Simulation summary

* amorphous In-Ga-Zn oxide (In:Ga:Zn = 2:3:1), O atom (of a hydroxyl; neighbours Zn at 2.23 Å (which has 5 O), Ga at 2.32 Å (5 O), In at 2.39 Å (6 O), In at 2.45 Å (6 O); H at 0.971 Å; 0.97 Å from the defect) at an O vacancy holding two H (charge +2; as one H on metal and a hydroxyl; the missing O was bonded to 1 In and 2 Ga; nearest metals Ga at 1.9 Å, In at 2.1 Å, Ga at 2.5 Å, In at 3.1 Å and Ga at 3.5 Å): r2SCAN (remark: such values missed their lab check; a learned potential made the glass) ¹⁷O NMR quadrupolar coupling parameter C_Q -6.46 MHz, asymmetry parameter η of the electric field gradient tensor 0.28
* the reaction Al(CH3CH(CH2)CH3)* → Al* + CH3CH(CH2)CH3* on Al/Ru-terminated RuAl(110): rev-vdW-DF2 d(Al–C) at the transition state for the bond being cleaved 2.51 Å, abs(ν_imag) at the TS, rigid slab 167 cm^-1, total net Bader charge of the adsorbed species in the TS geometry 0.74 e, E_ZPE(TS) − E_ZPE(IS) -0.07 eV